First-principles data

| crystal | symmetry | case | theory | remark | result |
|---|---|---|---|---|---|
| one added water molecule (whole or as two hydroxyls) in amorphous In-Zn oxide (In:Zn = 5:1) | - | at a site beside a void where it rests at charge 0 as two hydroxyls, with O bonded to In at 2.12 Å, In at 2.12 Å, In at 2.19 Å, and O bonded to Zn at 2.13 Å, Zn at 2.15 Å, In at 2.16 Å | HISS | a learned potential made the glass; not checked against measurements, and a related check on crystals missed; one site in one model | energy of two hydroxyls relative to the intact molecule -0.60 eV |
| P4mm PbTiO3(001) slab between two RuO2-terminated SrRuO3(001) electrodes held at the same potential | - | 17 cation planes thick, ending in PbO, cubic perovskite SrRuO3 strained to fit the film, abrupt single-domain model, with Sr in place of all the outermost cations at its top interface, at the bottom electrode | RPBE on r2SCAN+rVV10 geometries | the same calculation in r2SCAN+rVV10 missed its lab check; carriers spilled into the film in r2SCAN+rVV10, so barriers and fields reflect a pinned band edge, not the interface; sensitive to spin; a band edge is near the Fermi level in r2SCAN+rVV10, so carriers may spill into the film; includes any change in the interface's bonding | Φ_n(P away from electrode) − Φ_n(P toward electrode) 0.93 eV |
| TiO2 in the rutile structure with Si occupying 1 of the Ti sites in 8 formula units | - | P1 film, (101) orientation, epitaxially clamped to SnO2, axes of the rutile aristotype | r2SCAN+rVV10 | not checked against measurements; undoped rutile TiO2 comes out much too soft; includes local shifts around the defects | mean polar off-centring of titanium along the a axis 0.029 Å; avg. Ti polar shift ∥ b 0.005 Å; average polar displacement of Ti along c 0.000 Å |
| Σ5 (740)/(810)[001] asymmetric tilt grain boundary in diamond-cubic Si | - | - | HSE06 | from thin grains and few k-points, so it can be tenths of an eV off | calculated E_g 1.41 eV; highest occupied level relative to the bulk valence band maximum -0.12 eV; lowest unoccupied level relative to the bulk CBM 0.16 eV |
| alpha-cristobalite SiO2 (101) surface carrying 4.9 × 10¹⁴ NH2/cm² | - | band of the twist of NH2 bonded to Hf and Si (mixed with the wag of NH2 bonded to Hf and Si; the lower in wavenumber of 2 such; one mode per cell) at the reacting site after the step N-H* + HfCl4 → N-HfCl3* + HCl, simulation cell of 1.6 nm² | r2SCAN+rVV10 | such values missed their lab check in r2SCAN+rVV10; one of several forms of this termination; the product may have lower forms | band position (harmonic approximation) 980 cm⁻¹; harmonic frequency with H replaced by D 774 cm⁻¹ |
| Ru ad-cluster of 5 atoms on Cu(111) | - | lowest-energy 3D or upright configuration | r2SCAN+rVV10 | its magnetic state differs between methods | shortest Ru-Ru distance in the cluster 2.39 Å; minimum distance to surface Cu atoms 2.50 Å; Bader charge transfer from the cluster to the support (positive when the cluster loses electrons) 0.14 e; Hirshfeld net spin population N↑ − N↓ of the cluster 7.9 μ_B; adhesion energy relative to the free cluster frozen in its supported geometry (positive = bound) 9.35 eV |
| aqueous Ge-Si scission with F⁻ as the etching species (Ge(SiH3)3-SiH3 cluster for SiGe) | - | adduct-free direct pathway, 1 M etchant, 3 added explicit waters | ωB97M-V/SMD//B3LYP-D4 | this method missed its lab check; the change with temperature is unreliable; ωB97M-V's barriers for Ge and SiGe are far above those from measured etch rates | maximum Gibbs energy rise from the reactants or any minimum to a later transition state at 80 °C 192.4 kJ/mol; base-10 logarithm of the per-bond Eyring rate in s⁻¹ at 80 °C and an etchant concentration of 1 mol L⁻¹ -15.6 |
| MgF2(110) | - | reaction MgH* + F* → Mg vacancy + MgHF(g) at a top Mg atom (originally bonded to 5 F), cell area 1.58 nm² | HSE06-D3(BJ)//r2SCAN+rVV10 | not checked against measurements; a state may be metastable | etch product desorption energy 5.11 eV |
| gas-phase reaction Ni(CH2CHCH2)Cp → NiHCp + CH2CCH2 | - | - | transition-state theory on r2SCAN-D4//PBE0-D3(BJ) with Lindemann falloff | the same calculation in ωB97M-V missed its lab check on main-group rates; the saddle lies below the separated products; a bond opens before this saddle, over an unknown barrier; the products need a change of spin | decadic logarithm of the maximum rate coefficient in s⁻¹ at 300 °C in 100 Pa of N2 -6.8 |
| Pd3Te2 | Cmcm, orthorhombic | r²SCAN geometry, a < c < b setting | r2SCAN + Boltzmann transport with a constant mean free path | not checked against measurements | transverse Lorentz-force magnetoresistance Δρ/ρ (mean over three axes, B × MFP = 100 T nm) 2.8 %; transverse Lorentz-force magnetoresistance Δρ/ρ (mean over three axes, B × MFP = 1000 T nm) 64 %; orbital LMR at B × MFP = 100 T nm (mean of three axes) 1.6 %; orbital LMR at B × MFP = 1000 T nm (mean of three axes) 26 % |
| Dy2O3 | Ia-3 | As on Dy's site, on the 8a site with 6 O neighbours at a mean 2.28 Å, with the pure elements as reservoirs | r2SCAN with HSE06 band edges | the guest's 4f shell is frozen; not checked against measurements | defect formation energy E^f for a mid-gap Fermi level 7.48 eV; favoured charge state with the Fermi energy at the middle of the band gap 0.00 e |
| O vacancy with added H near the amorphous Al2O3/amorphous SiO2 interface | - | a-Al2O3 side of interface 1, d = 0.6 Å | HSE06 | one site in one model; this method missed its lab check | isotropic Al-27 hyperfine coupling constant of the atom with the largest spin density, charge state 0 665.2 MHz |